Computed values

We ran HSE06 ΔSCF on r²SCAN+rVV10 geometries on a Cl atom (bonded to Mo) of intact adsorbed MoO2Cl2 on aminated monoclinic HfO2(001), with 3.8 bridging NH2 and 3.8 bridging OH per nm² (coverage 0.95 per nm²) (remark: its lab check passed, but had no case like this; the surface is metastable, as it has a lower form) and found that its core-level Cl 2p3/2 binding energy (from the vacuum level of the adsorbate-free surface, calibrated to one measured line) is 203.46 eV.
When a Cl atom (in Cl3Ti; bonded to Ti) of the adsorbed product of the step TiCl3* → TiCl2* + Cl* (earlier: TiCl4 dissociates at its bond to Cl) on bare (-111) surface of monoclinic ZrO2 (coverage = 0.75/nm2) is calculated with HSE06 ΔSCF on r²SCAN+rVV10 geometries (remark: its lab check passed, but had no case like this; the product may have lower forms), the core-level Cl 2p3/2 binding energy (from the vacuum level of the adsorbate-free surface, calibrated to one measured line) is 203.89 eV.
We ran r²SCAN ΔSCF on r²SCAN+rVV10 geometries on a Cl atom (bonded to 3 Ti of the surface) of the adsorbed product of the step WCl5 → WCl4* + Cl* on clean Ti(0001) (coverage = 0.84/nm2) (remark: its lab check passed, but had no case like this; the product may have lower forms) and found that its core-level Cl 2p3/2 binding energy (from the Fermi level, calibrated to one measured line) is 199.68 eV.
We ran r²SCAN ΔSCF on r²SCAN+rVV10 geometries on a Cl atom (in Cl4Ta; bonded to Ta) of reacted TaCl5 (split into Cl4Ta (on Al and N) and Cl (on Al)) on clean AlN(10-10) surface (coverage = 1.08/nm2) (remark: its lab check passed, but had no case like this; other products may be lower) and found that its core-level Cl 2p3/2 binding energy (from the vacuum level of the adsorbate-free surface, calibrated to one measured line) is 203.43 eV.
When a Cl atom (bonded to Ta of the surface; one of 2 alike) of reacted GeCl4 (split into Cl2Ge (on Ta) and 2 × Cl (on Ta)) on TaN(100) (cubic, clean, distorted) (coverage = 0.65/nm2) is calculated with RPBE ΔSCF on r²SCAN+rVV10 geometries (remark: its lab check passed, but had no case like this; the thin slab distorts; the surface is metastable, as it has a lower form; the slab is probably too thin, so it may be 0.4 eV off; other products may be lower), the core-level Cl 2p3/2 binding energy (from the Fermi level, calibrated to one measured line) is 198.39 eV.
When a Cl atom (in ClHOSn; bonded to Sn) of the adsorbed product of the step O-SnCl3* + H2O → O-SnCl2(OH)* + HCl (earlier: SnCl4 binds at O-H and loses Cl as HCl) on hydroxyl-covered wurtzite-type ZnO(0001) bearing 5.6 bridge-bonded OH groups per square nanometer (coverage = 0.92/nm2) is calculated with r²SCAN ΔSCF on r²SCAN+rVV10 geometries (remark: its lab check passed, but had no case like this; the slab has an unscreened polarization field; the slab's own field lowers the top's lines by roughly 0.2 eV against the substrate's; the product may have lower forms; less sure, as electrons probably drifted into a level that the hole pulls down), the core-level Cl 2p3/2 binding energy (from the vacuum level of the adsorbate-free surface, calibrated to one measured line) is 202.24 eV.
When a Cl atom (bonded to 3 Co of the surface) of the adsorbed product of the step MoO2Cl2 → MoO2Cl* + Cl* on clean Co(0001) (coverage = 1.19/nm2) is calculated with r²SCAN ΔSCF on r²SCAN+rVV10 geometries (remark: its lab check passed, but had no case like this; the product may have lower forms), the core-level Cl 2p3/2 binding energy (from the Fermi level, calibrated to one measured line) is 198.61 eV.
We ran r²SCAN ΔSCF on r²SCAN+rVV10 geometries on a Cl atom (in ClMoO2; bonded to Mo) of the adsorbed product of the step S-H* + MoO2Cl2 → S-MoO2Cl* + HCl on Ge(100)-(2×1):H,SH with one of each on every dimer and all SH along the same edge of the row (coverage = 0.78/nm2) (remark: its lab check passed, but had no case like this; the product may have lower forms; less sure, as electrons probably drifted into a level that the hole pulls down) and found that its core-level Cl 2p3/2 binding energy (from the vacuum level of the adsorbate-free surface, calibrated to one measured line) is 204.19 eV.
We ran r²SCAN ΔSCF on r²SCAN+rVV10 geometries on a Cl atom (in Cl3W; bonded to W, and to W of the surface; one of 2 alike) of the adsorbed product of the step WCl4* → WCl3* + Cl* (earlier: WCl5 dissociates at its bond to Cl) on bare W(110) (coverage 0.88 per nm²) (remark: its lab check passed, but had no case like this; the product may have lower forms) and found that its core-level Cl 2p3/2 binding energy (from the Fermi level, calibrated to one measured line) is 198.63 eV.
We ran PBEsol ΔSCF on r²SCAN+rVV10 geometries on a Cl atom (bonded to In, and to Al of the surface; one of 3 alike) of intact adsorbed InCl3 on bare α-Al2O3(0001) (coverage 0.73 per nm²) (remark: its lab check passed, but had no case like this) and found that its core-level Cl 2p3/2 binding energy (from the vacuum level of the adsorbate-free surface, calibrated to one measured line) is 205.20 eV.
We ran r²SCAN ΔSCF on r²SCAN+rVV10 geometries on a Cl atom (no bond to the surface; accepting 3 H bonds from O) of reacted ZrCl4 (split into Cl3Zr (on O) and Cl (with no bond to the surface)) on (111)-oriented silicon with its outermost atoms capped 1:1 by OH (coverage = 0.87/nm2) (remark: its lab check passed, but had no case like this; an idealized termination; other products may be lower) and found that its core-level Cl 2p3/2 binding energy (from the vacuum level of the adsorbate-free surface, calibrated to one measured line) is 202.09 eV.
When a Cl atom (bonded to 3 Rh of the surface) of the adsorbed product of the step MoOCl4 → MoOCl3* + Cl* on clean Rh(111) (coverage = 1.01/nm2) is calculated with PBEsol ΔSCF on r²SCAN+rVV10 geometries (remark: its lab check passed, but had no case like this; the product may have lower forms), the core-level Cl 2p3/2 binding energy (from the Fermi level, calibrated to one measured line) is 198.64 eV.
When a Cl atom (in Cl2HSi; bonded to Si) of reacted SiHCl3 (split into Cl2HSi (on Cu and O) and Cl (on Cu)) on clean Cu2O(111) surface (coverage = 0.81/nm2) is calculated with PBEsol ΔSCF on r²SCAN+rVV10 geometries (remark: its lab check passed, but had no case like this; another termination may be more stable; the surface is metastable, as it has a lower form; includes a rearrangement of the slab; other products may be lower; less sure, as electrons probably drifted into a level that the hole pulls down), the core-level Cl 2p3/2 binding energy (from the vacuum level of the adsorbate-free surface, calibrated to one measured line) is 205.55 eV.
When a Cl atom (bonded to 3 Ir of the surface) of the adsorbed product of the step TiCl4 → TiCl3* + Cl* on clean Ir(111) (coverage = 0.98/nm2) is calculated with RPBE ΔSCF on r²SCAN+rVV10 geometries (remark: its lab check passed, but had no case like this; the product may have lower forms), the core-level Cl 2p3/2 binding energy (from the Fermi level, calibrated to one measured line) is 198.82 eV.